Calculated properties

SevenNet-0 (machine-learned potential) predicts that hexagonal Zr3PtPd2Al3 (space group P-62m, no. 189) has a heat of formation of -0.85 eV atom⁻¹. LDA predicts that orthorhombic TiCuZnGa (space group Pmmm, no. 47) (remark: doubtful: it includes the strain energy of another functional's geometry) has a heat of formation of -0.29 eV atom⁻¹. PBEsol gives cubic KBaHgAs (space group F-43m, no. 216) a heat of formation of -0.61 eV atom⁻¹. r²SCAN gives tetragonal NbNi2Si3 (space group P-4m2, no. 115) a heat of formation of -0.35 eV atom⁻¹. HSE06 predicts that rhombohedral LiFeF6 (space group R-3, no. 148) (remark: doubtful: two programs disagree under PBEsol) has a maximum atom-resolved spin moment of 2.596 Bohr magnetons. r²SCAN predicts that hexagonal WPt5 (space group P-62m, no. 189) (uniaxial strain ε = +2% along [1-100]) has a ⟨ε⊥⟩ of -0.682 %. PBEsol gives tetragonal TaNbCo4Al6 (space group I4/mmm, no. 139) an aggregate compressional wave velocity VP of 6.651 km s⁻¹, a transverse elastic wave velocity in the polycrystal of 3.807 km s⁻¹ and a θD from the mean sound velocity of 536.7 K. MACE-MPA-0 (machine-learned potential) predicts that monoclinic Pd3Pt5B4 (space group Cm, no. 8) (remark: doubtful: it relaxed to a cell whose proportions differ from the given one's by over 8%) has a cell volume per atom of 13.3 Å^3/atom. HSE06 gives tetragonal RuAgZn2 (space group P4/mmm, no. 123) a density of states within about 0.2 eV of the Fermi energy of 0.254 states/eV per atom, an average vF of 6.143 10⁵ m/s, an isotropic shear modulus μ (Hill approximation) of 72.28 GPa, a VRH Young's modulus of 186.8 GPa, a C11 of 245.0 GPa and a C12 of 88.24 GPa. r2SCAN+D3(BJ)-ATM gives delafossite YCuO2 (space group R-3m, no. 166) an εs of 10.2. SevenNet-0 (machine-learned potential) predicts that tetragonal RuCuAl (space group P4/nmm, no. 129) has an isotropic shear modulus μ (Hill approximation) of 49.72 GPa, a VRH Young's modulus of 136.7 GPa, a C11 of 223.3 GPa, a C12 of 146.9 GPa, a C13 of 168.4 GPa and a C33 of 223.3 GPa. LDA predicts that orthorhombic ordered Sn0.5Ge0.5O2 (space group Cmmm, no. 65) has a lowest optical phonon frequency at Γ (imaginary shown as negative) of 113.5 1/cm. rVV10 predicts that monoclinic Zr2TiS3H3Cl3 (space group Cm, no. 8) (remark: without LO-TO splitting) has a top zone-centre optical mode of 1361 1/cm. PET-OMat-S (machine-learned potential) predicts that D03 Cu3Al (uniaxial strain ε = -1.5% along [111]) has a lowest optical phonon frequency at Γ (imaginary shown as negative) of 154.6 1/cm. r2SCAN+SOC gives tetragonal ordered Hf1.5Ti0.5Rh (space group P4mm, no. 99) a density of states within about 0.2 eV of the Fermi energy of 0.647 states/eV per atom. PBEsol predicts that trigonal PbAs2O6 (space group P-31m, no. 162) has a computed Eg of 2.19 eV. HSE06 predicts that thortveitite (Sc2Si2O7) (space group C2/m, no. 12) (at p = 3 GPa) has a computed Eg of 6.45 eV. PBEsol predicts that trigonal Ta2Mo (space group P-3m1, no. 164) has an incompressibility of 230 GPa. PET-OMat-S (machine-learned potential) gives trigonal Zn3STe2 (space group P3m1, no. 156) an isotropic shear modulus μ (Hill approximation) of 23.80 GPa, a VRH Young's modulus of 61.28 GPa, a C11 of 84.62 GPa, a C12 of 32.92 GPa, a C13 of 25.28 GPa and a C33 of 96.61 GPa. HSE12s gives monoclinic ordered GaP0.5Sb0.5 (space group C2/m, no. 12) a density of states within about 0.2 eV of the Fermi energy of 0.370 states/eV per atom and an average vF of 9.927 10⁵ m/s. PBEsol predicts that tetragonal MgAg2SiTe4 (space group I-42m, no. 121) ((100) plane strained biaxially by -3%) has a computed Eg of 0.47 eV. PBEsol predicts that HfSn3S5Se3 (space group R3m) has a lowest optical phonon frequency at Γ (imaginary shown as negative) of 23.55 1/cm, a lattice thermal conductivity at 300 K, averaged over x, y and z of 1.424 W m⁻¹ K⁻¹, a κph(300 K) perpendicular to the c axis of 1.268 W m⁻¹ K⁻¹, a phonon thermal conductivity along the c-axis at 300 K of 1.736 W m⁻¹ K⁻¹ and an average lattice thermal conductivity of the isotopically pure crystal at 300 K of 1.434 W m⁻¹ K⁻¹. GAM gives rhombohedral Sr2RhGa (space group R3m, no. 160) (remark: doubtful) an average vF of 4.027 10⁵ m/s. revTPSS gives tetragonal YPt5As (space group P4/mmm, no. 123) a density of states within about 0.2 eV of the Fermi energy of 0.276 states/eV per atom. WC predicts that hexagonal GaSH (space group P-6m2, no. 187) has a cell volume per atom of 11.9 Å^3/atom. PET-MAD-S 1.6 (machine-learned potential) gives tetragonal Ca2LaGaN (space group P4/mmm, no. 123) a C44 of 39.15 GPa, a νH of 0.247, an aggregate compressional wave velocity VP of 5.084 km s⁻¹, a transverse elastic wave velocity in the polycrystal of 2.948 km s⁻¹ and a θD from the mean sound velocity of 339.1 K. LDA predicts that Ti3Ru3Ir2RhAl3 (space group Imm2) (remark: doubtful: it includes the strain energy of another functional's geometry) has an excess enthalpy over a mechanical mixture of F-43m TiRuRhAl and F-43m TiRuIrAl of 0.488 meV atom⁻¹. LDA gives tetragonal Rh3Pt (space group I4/mmm, no. 139) a heat of formation of -0.02 eV atom⁻¹. MS0 gives tetragonal Mg2La3Ag (space group P4/mmm, no. 123) a cell volume per atom of 29.5 Å^3/atom. DD-r2SCANH predicts that trigonal Sn2SiS3Se3 (space group P3m1, no. 156) has a computed Eg of 1.36 eV. PET-OMAD-S (machine-learned potential) gives tetragonal MgPb2S2Se (space group I4/mmm, no. 139) a cell volume per atom of 24.1 Å^3/atom. HSE06 gives YHf2N3 (space group P-3m1) a computed Eg of 0.00 eV.